NH2/H-terminated Si(100)-(2×1) (one of each per dimer, all NH2 on the same side of the dimer row), reaction N-H* + MgCp2 → N-Mg(C5H5)* + CpH (first ligand exchange), 1.18 nm² cell by r²SCAN+rVV10 (remark: its k-points omit Γ, so the gap may be too wide) → highest occupied level of the slab (before the step, relative to vacuum) -4.54 eV, lowest unoccupied level of the slab (before the step, relative to vacuum) -3.02 eV, highest occupied level of the slab (after the step, with any gaseous product gone, relative to vacuum) -4.88 eV
amorphous SiO2 with a surface OH density of 4.1 nm⁻², reaction O-H* + SiH3Me → O-SiH2Me* + H2 (first ligand exchange), 1.45 nm² cell by r²SCAN+rVV10 (remark: one patch of a glass that a learned potential made) → highest occupied level of the slab (before the step, relative to vacuum) -8.14 eV, lowest unoccupied level of the slab (before the step, relative to vacuum) -1.94 eV, change in the cell's outward dipole (at the transition state, from the surface before the step) -0.02 e Å
Si3N4 (amorphous, surface NH2: 4.3 nm⁻², surface NH: 4.3 nm⁻²), etch step (*N)SiF3 + HF(g) + H2O(g) → *NH + H2O(g) + SiF4(g) (HF breaking the last Si-N back bond, with H2O as the proton's relay; once the site has reacted with 2 HF; the site also has a dative bond to *NH2), at the Si that starts bonded to F at 1.61, F at 1.61, F at 1.63, N at 1.72 and N at 2.15 Å, whose 1.72 Å bond breaks, 1.16 nm² cell by r²SCAN+rVV10 (remark: one patch of a glass that a learned potential made; one site of one small amorphous model; the surface is metastable, as it has a lower form) → highest occupied level of the slab (before the step, relative to vacuum) -4.94 eV, lowest unoccupied level of the slab (before the step, relative to vacuum) -0.98 eV
hydroxylated m-HfO2(-111) (2.3 terminal and 2.3 bridging OH nm⁻²) after exchange of 4.6 OH nm⁻² for F, 1.31 nm² cell by HSE06//r²SCAN+rVV10 → highest occupied level of the slab (relative to vacuum) -8.07 eV, lowest unoccupied level of the slab (relative to vacuum) -2.08 eV